Computed values

| formula | system | method | remark | result |
|---|---|---|---|---|
| the reaction CH3C(CH2)C(CH3)CH2O* → CH3C(CH2)C(CH3)CHO* + H* on Ru(10-15) | - | harmonic transition-state theory on optB88-vdW//rev-vdW-DF2 | the same calculation in rev-vdW-DF2 missed its lab check on barriers | log10 kf(200 °C) in s⁻¹ 5.9; log10 kf(300 °C) in s⁻¹ 7.2; log10 kf(400 °C) in s⁻¹ 8.1; base-10 logarithm of the per-site reverse rate constant in s⁻¹ at 300 °C and unit coverages -0.2 |
| reaction MoH2Cp2* → MoH2(cyclo[CCHCHCHCH])(Cp)* + H* on Mo(110) precovered with 4.6 NH per nm² | slab area 1.75 × 10⁻¹⁴ cm² per cell | harmonic transition-state theory on rev-vdW-DF2 | this method missed its lab check on clean surfaces' barriers; may be too fast, as any rise to the separated fragments isn't counted | log10 kf(200 °C) in s⁻¹ 2.9; log10 kf(300 °C) in s⁻¹ 4.8; log10 kf(400 °C) in s⁻¹ 6.1; log₁₀ of the reaction probability per gas-surface collision at 300 °C, without blocking by the layer 0.0 |